DFT results

inward diffusive transport of nitrogen at the stepped (10-15)-oriented Ru surface (9.9 at./nm² of adsorbed N (10 per simulation cell), weakest-bound atom migrating from the shallower (≤ 2.15 Å) to the deeper (2.15–4.3 Å) subsurface region, most stable site in each, others as surface spectators) was studied in rev-vdW-DF2 (remark: not checked against measurements), where its overall classical barrier height (ZPE excluded) equals 2.04 eV, its zero-point energy correction to the barrier equals -0.03 eV and its pre-exponential factor at 300 °C equals 8.4e+12 s⁻¹.
The ligand transfer F* + TiCl4 → Cl* + TiFCl3, which hands Cl to the added Al atom (originally bonded to 5 F; already with 2 Cl in place of as many F) on α-AlF3(01-12) + 1 AlF3 (A = 1.92 nm² per surface cell) was studied in RPBE//r²SCAN+rVV10 (remark: r2SCAN+rVV10 missed its lab check on barriers; a higher saddle may lie on the way; a lower path may exist; other bonds change too; the barrier may be largely the molecule's release from another site; the product has a lower form), where its maximum energy climb along the path through desorption, from any state to a later one equals 0.60 eV.